Calculated properties

At the rev-vdW-DF2//r²SCAN+rVV10 level, the reaction C5H13O2Si* + H2 → C5H14O2Si + H* at a full inhibitor layer of trimethoxy(propyl)silane (bound by Si(nPr)(OMe)3 + H* → SiC5H13O2* + CH4O; 1.8 per nm²) on TiN(111), with a full layer of O in the places of the next N, and H on one O in three (1.62 nm² cell) (remark: r2SCAN+rVV10 missed its lab check on layers' densities and losses; a lower path may exist) shows an activation energy E_a referenced to the adsorbed state of 2.81 eV and a transition-state energy relative to the separated reactants of 2.71 eV.
According to r²SCAN+rVV10, the reaction Ge-H* + Si2H6 → Ge-SiH3* + SiH4 on 2×1-reconstructed Ge(100) with both atoms of each dimer terminated by one H apiece (1.28 nm² of surface per supercell) (remark: this method missed its lab check on barriers; other bonds change too) has an activation energy E_a referenced to the adsorbed state of 2.05 eV and a transition-state energy relative to the separated reactants of 1.68 eV.
According to HSE06-D3(BJ)//r²SCAN+rVV10, the reaction MoCl5 → MoCl4* + Cl* (opening one of the surface's Si-Ge bonds) on H-covered Si0.5Ge0.5(100)-(2×1) in which both atoms of every dimer carry one H each (1.22 nm² of surface per supercell) (remark: r2SCAN+rVV10 missed its lab check on barriers; a higher saddle may lie on the way; its electronic state is in doubt; one random arrangement of the alloy; other bonds change too) has an activation energy E_a referenced to the adsorbed state of 0.73 eV and a transition-state energy relative to the separated reactants of -0.34 eV.
According to rev-vdW-DF2//r²SCAN+rVV10, the reaction [C4H9O3P]H* + MoF6 → [C4H9O3P]MoF5* + HF at a full inhibitor layer of butylphosphonic acid (bound by BuPO3H2 → PC4H10O3* + ½ H2; 5.9 per nm²) on bare (110) face of molybdenum (1.54 nm² of surface per supercell) (remark: not checked against measurements; from a constrained structure, not a true saddle; its electronic state is in doubt; the adsorbed precursor is ionized, so this holds only at about one per cell) has an activation energy E_a referenced to the adsorbed state of 4.85 eV.